With PBEsol+DMFT, we obtain for CuAgNiCo (Pmm2) (-1% uniaxial strain along [001]) a largest screened d-shell local moment in the paramagnetic phase of 1.373 μB, a largest unscreened (instantaneous) d-shell local moment of 1.756 μB and a quasiparticle mass enhancement of 4.168.